compound  symmetry  method  result  expt.
Ti2Th2La3N8  #139  DFT (r2SCAN)  density 7.76 g/cm³; energy above competing phases 115 meV/atom; cohesive energy 6.44 eV/atom; states at Fermi level 0.12 per eV per atom  -
ε-Bi2O3  -  DFT (r2SCAN)  shear modulus 25 GPa; Young's modulus 58 GPa  Bi2O3 (β (tetragonal)): Young's modulus = 90 GPa (490 nm film on fused quartz, (021) oriented, nanoindentation)